r2SCAN-D4//PBE0-D3(BJ) predicts that the gas-phase reaction Co(acac)3 + HF → CoF(acac)2 + Hacac (acac: acetylacetonato) (remark: not checked against measurements; the saddle lies below the separated products; the products need a change of spin; the barrier from the reactants' complex may be much higher) has a ΔH^‡ at 298 K for one step, referenced to isolated reactants of 95.6 kJ/mol.
r2SCAN-D4//ωB97X-D3(BJ) gives the gas-phase proton-transfer reaction SiH2I2 + HCOOH → SiHI2OCHO + H2 (remark: the same calculation in ωB97M-V missed its lab check on activation energies) an enthalpy of activation at 298 K (singlet pathway, from separated reactants) of 65.5 kJ/mol.